Simulation summary

* α-quartz SiO2(0001) with 9.7 geminal silanols per nm², etch step (*O)2Si(OH)2 + HF(g) + NH3(g) → (*O)2SiF(OH) + H2O(g) + NH3(g) (HF replacing OH, with NH3 as the proton's relay), 1.44 nm² cell: ωB97M-V//r2SCAN+rVV10 with a CCSD(T) cluster correction (remark: not checked against measurements) overall reaction energy, separated reactants to separated products -0.10 eV, E(adsorbed products) − E(separated reactants) -0.77 eV, desorption energy (E_des) of both product molecules 0.67 eV
* Ge(111), with one H on each top Ge atom, etch step (*Ge)2GeCl2 + Cl(g) → (*Ge)GeCl3 + *Ge• (Cl• breaking the Ge-Ge back bond; once the site has reacted with 1 HCl), 1.25 nm² cell: r2SCAN+rVV10 (remark: not checked against measurements; its electronic state is in doubt; without the halogen atom's spin-orbit coupling) reaction energy referenced to the separated reactants -1.73 eV
* Ti(0001) with 0.8 I/nm² on the terrace, etch step *Ti + *I → TiI(g) (the Ti is an adatom, and takes I from the terrace), surface unit cell of 1.19 nm²: RPBE//r2SCAN+rVV10 (remark: not checked against measurements; its electronic state is in doubt; r2SCAN+rVV10's magnetism here may be an artefact) E_rxn to the adsorbed product state -0.09 eV
* transfer of one hydrogen atom from CH2CHCH* to the surface, leaving CH2CCH*, on RhAl(110) (Al/Rh-terminated, 5.9 preadsorbed Al(CH3)/nm²), 1.01 nm² surface supercell: rev-vdW-DF2 (remark: not checked against measurements; the layer rearranges into a higher form than its reference, and a lower one may exist; an adsorbed state may be short-lived) energy of reaction with all species adsorbed separately 0.28 eV
* reaction Hf(CH3O)(MeCp)2* → Hf(CH3O)(MeCp)* + (MeCp)* on Hf/N-terminated HfN(100): RPBE//rev-vdW-DF2 (remark: this method puts whole depositions too far uphill) energy of reaction with all species adsorbed separately -0.69 eV
* HCO(ads) → CH(ads) + O(ads) on Al-terminated Ni2Al3(10-11): optB88-vdW//rev-vdW-DF2 (remark: not checked against measurements) energy of reaction with all species adsorbed separately -2.03 eV
* bond scission of adsorbed CH2CH(CH2)O that gives CH2CHCH2* and O* on platinum (111): optB88-vdW//rev-vdW-DF2 (remark: not checked against measurements) energy of reaction with all species adsorbed separately -0.25 eV
* HfSiO4 in the amorphous state, reaction Si-O + NH3 → Si-NH2 + H-O of one molecule with one Si-O bond, for cleavage of one typical 1.59 Å bond between the Si under attack (bound to 4 O) and the departing O (bound to 1 Si and 1 Hf, bond angle 157°): r2SCAN on r2SCAN+rVV10 geometries (remark: the same calculation in r2SCAN+rVV10 missed its lab check on reaction energies; a learned potential made the glass; other bonds change too; the search is unsure in glasses with a metal; the attacked bond doesn't fully break) reaction energy ΔE referenced to the isolated molecule and the bare glass, negative if favorable 0.73 eV
* GeSe in the amorphous state, reaction Ge-Ge + HF → Ge-F + H-Ge of one molecule with one Ge-Ge bond, one bond, 2.62 Å, low-TS site, attacked Ge: 2 Se, 2 Ge, leaving Ge: 1 Se, 2 Ge, at 81° and 101° to the bond: r2SCAN on r2SCAN+rVV10 geometries (remark: the same calculation in r2SCAN+rVV10 missed its lab check on reaction energies; a learned potential made the glass; other bonds change too) reaction energy ΔE referenced to the isolated molecule and the bare glass, negative if favorable 0.74 eV
* GaSb (110) surface, otherwise clean, reaction In(CH3)2* → InCH3* + CH3* (decomposition of an adsorbed fragment; the group's CH3 moves to a surface Ga atom that is three or more bonds from its site, and its In atom bonds to a surface Ga atom that is bonded to its site) at two bonded surface atoms (Ga-CH3 and Sb-In(CH3)2), surface cell area 1.58 nm²: HSE06-D3(BJ)//r2SCAN+rVV10 (remark: not checked against measurements; the surface rearranged as it relaxed) energy change of the reaction 0.40 eV, reaction energy to the product, at the best site found -0.20 eV
* the reaction N2H4* → NH2NH* + H* on Rh(211) precovered with 1.7 hfac per nm², 1.78 nm² cell, hfac: hexafluoroacetylacetonate: RPBE//rev-vdW-DF2 (remark: not checked against measurements; the layer rearranges into a higher form than its reference, and a lower one may exist; the layer has a lower arrangement that the search missed; the search may have missed a lower arrangement of the layer) energy of reaction with all species adsorbed separately 0.16 eV
* β-phase Si3N4 (0001) surface functionalized with NH2 at 6.0 groups/nm² and NH at 6.0 groups/nm², etch step (*N)2(*NH)Sn(NH2) + HCl(g) → (*N)2(*NH)SnCl + NH3(g) (HCl replacing NH2; Sn in place of the reacting Si atom), 1.50 nm² supercell: HSE06-D3(BJ)//r2SCAN+rVV10 with a ωB97M-V cluster correction (remark: not checked against measurements) overall reaction energy (isolated reactants to isolated products) -1.00 eV, final-state energy relative to the separated reactants (products still adsorbed) -1.06 eV, energy required to desorb the volatile reaction product 0.07 eV
* Si(100)-(2×1), with one F on each dimer atom, etch step (*Si)2(*SiF)SiF + Cl(g) → (*Si)2SiClF + *SiF• (Cl• breaking the Si-Si dimer bond), 1.18 nm² cell: HSE06-D3(BJ)//r2SCAN+rVV10 with a ωB97M-V cluster correction (remark: not checked against measurements; without the halogen atom's spin-orbit coupling) reaction energy referenced to the separated reactants -2.21 eV
* reaction Co(Me-amd)2* → Co(Me-amd)* + Me-amd* on Co(0001), Me-amd: N,N'-dimethylacetamidinate: RPBE//rev-vdW-DF2 (remark: this method puts whole depositions too far uphill) energy of reaction with all species adsorbed separately -0.59 eV
* surface reaction NH3(ads) + I(ads) → NH2(ads) + HI(ads) on Si-terminated HfSi(210) (lattice parameters b < c < a): rev-vdW-DF2 (remark: not checked against measurements) energy of reaction with all species adsorbed separately 1.54 eV
* decomposition of chemisorbed or physisorbed SiH2N(CH3)2 to surface-bound SiHN(CH3)2 and H on Si/Ti-terminated Ti5Si3(0001): optB88-vdW//rev-vdW-DF2 (remark: not checked against measurements; the program warned about an electronic state) energy of reaction with all species adsorbed separately -0.73 eV